Computed values

rev-vdW-DF2 predicts that the band of the bend of OH bonded to La and Si (the 2nd highest in wavenumber of 3 such; one mode per cell) at the reacting site before the step La-O-H* + Hf(NMe2)4 → La-O-Hf(NMe2)3* + HNMe2 (earlier: LaCp3 binds at O-H and loses Cp as CpH, then H2O replaces the grafted group's Cp with OH, releasing CpH (twice)) on hydroxylated (101) face of α-cristobalite SiO₂ with 4.9 OH nm⁻² present as single silanols (computational cell 1.6 nm² in area) (remark: such values missed their lab check in r2SCAN+rVV10; other bonds also changed, which the equation doesn't show) has a harmonic wavenumber of 957 cm-1.
optB86b-vdW on r²SCAN geometries predicts that interstitial In diffusion in AlTa₂C (P6₃/mmc, hexagonal) (remark: not checked against measurements; may be too low, as another hop didn't converge) has an E_m in the (001) plane of 0.14 eV, an upper bound on the barrier to 3D long-range migration, E_m of 8.67 eV and a formation energy of the highest transition state for In migration, referenced to bulk In of 2.92 eV.
rev-vdW-DF2//r²SCAN+rVV10 gives a neutral Be atom on In's site in clean (110) face of InP (slab model with a 1.47 nm² lateral cell) (remark: r2SCAN+rVV10 missed its lab check; may include the trapping of the dopant's carrier) a surface segregation energy from the 6th atomic layer, negative if favorable of 0.14 eV, a 6th-to-2nd-layer segregation energy, negative when segregation is favoured of 0.08 eV, a segregation energy from the 6th to the 3rd atomic layer, negative if favorable of -0.02 eV and an E(layer 4) − E(layer 6) of -0.02 eV.
HISS gives Mg on Si's site next to interstitial H in 4H-SiC (P63mc) (on the quasi-cubic site of Si, net spin 2 μB at charge +1 and 1 μB at charge 0, in a metastable form at charge +1) (remark: such values missed their lab check) a vertical photoluminescence energy for electron capture at charge +1 of 2.85 eV, a vertical absorption energy for exciting an electron from the defect at charge 0 to the conduction band of 3.65 eV and a Franck-Condon photoionization energy for hole release from charge +1 of 0.83 eV.